{"formula": "monoclinic Tl4Sr3O5", "sg": "C2/m, monoclinic", "xc": "r2SCAN meta-GGA", "volume per atom [Å^3/atom]": 20.9}
{"formula": "tetragonal Ti5Re3OsPd", "sg": "P4mm, tetragonal", "xc": "r2SCAN meta-GGA", "modulus of rigidity (G) [GPa]": 86, "Young's modulus [GPa]": 228}
{"formula": "triclinic K4Bi3SbO12", "sg": "P-1, triclinic", "xc": "r2SCAN meta-GGA", "volume per atom [Å^3/atom]": 16.7}
{"formula": "tetragonal Zr2O3", "sg": "P-4m2, tetragonal", "xc": "DFT (PBEsol)", "ΔE_f [eV atom⁻¹]": -3.23}
{"formula": "Ga3O3N", "sg": "R-3m", "xc": "r2SCAN meta-GGA", "net magnetization [μB/atom]": 0.00}
{"formula": "hexagonal SrPtZn", "sg": "P6_3/mmc, hexagonal", "xc": "r2SCAN meta-GGA", "bulk modulus B [GPa]": 65}
{"formula": "tetragonal Ni4Pd2In2N", "sg": "P4/mmm, tetragonal", "case": "neutral V_{N}", "xc": "r2SCAN meta-GGA", "total magnetic moment difference (cell with one vacancy minus perfect cell) [μ_B]": 0.00}
{"formula": "orthorhombic LaHfTaO6", "sg": "Pna2_1, orthorhombic", "xc": "r2SCAN meta-GGA", "ΔE_f [eV atom⁻¹]": -3.62}
{"formula": "(01-12) trigonal Al4V2O9 surface", "sg": "P-3c1, trigonal", "xc": "r2SCAN meta-GGA", "ionization potential (IP) [eV]": 4.24}
{"formula": "K2CdO2", "sg": "P21/c", "xc": "r2SCAN meta-GGA", "ΔE_f [eV atom⁻¹]": -1.26}
{"formula": "rhombohedral Sr3Te2Br2", "sg": "R-3m, rhombohedral", "case": "Rb_{Sr}", "xc": "r2SCAN+rVV10, against HSE06's band edges", "acceptor CTL w.r.t. VBM [eV]": 0.71, "depth of the deepest CTL from the closest band edge [eV]": 0.71, "acceptor-related emission peak energy [eV]": 2.00, "classical capture barrier [eV]": 2.07}
{"formula": "LaLuO3", "sg": "R-3", "case": "no spin", "xc": "HSE06 hybrid DFT", "volume per atom [Å^3/atom]": 16.1}
{"formula": "cubic ScHf3Pt4Ge4", "sg": "P-43m, cubic", "xc": "DFT-LDA", "ΔE_f [eV atom⁻¹]": -0.99}
{"formula": "(100) triclinic Na3La(O2)3 surface", "sg": "P1, triclinic", "xc": "r2SCAN meta-GGA", "remark": "may be polar", "surface energy [J m⁻²]": 0.66}
{"formula": "rhombohedral Ti2CdN", "sg": "R-3m, rhombohedral", "xc": "r2SCAN meta-GGA", "volume per atom [Å^3/atom]": 14.3}
{"formula": "Ba2IrO4", "sg": "C2/c", "case": "(010) surface", "xc": "r2SCAN meta-GGA", "r2SCAN energy change on adsorption of H2 without dissociation [eV]": -0.11}
{"formula": "trigonal TaV13S26", "sg": "P-3, trigonal", "xc": "r2SCAN meta-GGA", "volume per atom [Å^3/atom]": 18.2}
{"formula": "(0001) rhombohedral SrLaO(OH)Se surface", "sg": "R-3m, rhombohedral", "xc": "band alignment in G0W0 (on r2SCAN's bands)", "IP (G0W0, most stable surface) [eV]": 3.78, "G0W0 electron affinity [eV]": -0.11}
{"formula": "tetragonal TlAg8Cu8Al15S32", "sg": "P-4, tetragonal", "xc": "r2SCANh", "ΔE_f [eV atom⁻¹]": -0.91}
{"formula": "Ca2GaAlO5", "sg": "Ima2", "xc": "r2SCAN meta-GGA", "calculated density [g/cm3]": 4.11, "energy relative to the most stable decomposition products [meV per atom]": -2, "E_coh per atom [eV atom⁻¹]": 5.73}
{"formula": "Ni5CuGe2", "sg": "I4/mmm", "case": "(101) surface, slab: large", "xc": "the study of adsorption in HSE06 (starting from r2SCAN's structures)", "remark": "on one of two sides that nearly tie", "hydrogen adsorption energy calculated with the HSE06 hybrid functional [eV]": -0.93, "adsorption energy E_ads of CH3 calculated with the HSE06 hybrid functional [eV]": 0.31, "HSE06 adsorption energy of H relative to that of CH3 [eV]": -1.24}
{"formula": "orthorhombic Cu2SiO3", "sg": "Pnma, orthorhombic", "xc": "HSE06 hybrid DFT", "calculated bandgap [eV]": 2.94}
{"formula": "Ba16Al8SnSb7S39Cl", "sg": "Cm", "xc": "DD-r2SCANH with spin-orbit coupling", "calculated bandgap [eV]": 2.52}
{"formula": "orthorhombic SbAs3S4F6", "sg": "Pbcm, orthorhombic", "xc": "r2SCAN+rVV10", "remark": "no self-trapped carrier was found", "E_ST (hole) [eV]": 0.00}
{"formula": "monoclinic RhSbP", "sg": "P2_1/c, monoclinic", "xc": "r2SCAN+rVV10", "ΔE_f [eV atom⁻¹]": -0.63}
{"formula": "tetragonal Ta3Fe5Be2", "sg": "P4/mbm, tetragonal", "xc": "r2SCAN meta-GGA", "calculated density [g/cm3]": 11.54, "energy relative to the most stable decomposition products [meV per atom]": 111, "E_coh per atom [eV atom⁻¹]": 5.53, "electronic DOS g(E_F) [per eV per atom]": 0.78}
{"formula": "(01-12) rhombohedral Cu6Mg3As4S12 surface", "sg": "R3, rhombohedral", "xc": "r2SCAN meta-GGA", "remark": "may be polar", "surface energy [J m⁻²]": 0.44}
{"formula": "monoclinic ScZr4N", "sg": "C2/c, monoclinic", "xc": "r2SCAN meta-GGA", "net magnetization [μB/atom]": 0.00}
{"formula": "rhombohedral CaCoSi2", "sg": "R-3m, rhombohedral", "xc": "r2SCAN meta-GGA", "largest local moment [μ_B]": 0.74, "saturation magnetic polarisation J_s [T]": 0.14, "magnitude of the spin polarization at the Fermi level [%]": 41, "FM stabilisation energy against the most favourable competing order [meV per magnetic atom]": 23}
{"formula": "LaNi2Zn3", "sg": "Amm2", "xc": "r2SCAN meta-GGA", "modulus of rigidity (G) [GPa]": 32, "Young's modulus [GPa]": 87}
{"formula": "orthorhombic Mg4InPTe4", "sg": "Cmc2_1, orthorhombic", "case": "face: (1 1 0)", "xc": "a search for surface states (r2SCAN)", "calculated band gap at the surface [eV]": 2.50}
{"formula": "tetragonal La2Pt2O5", "sg": "P4_2/m, tetragonal", "xc": "r2SCAN meta-GGA", "volume per atom [Å^3/atom]": 14.2}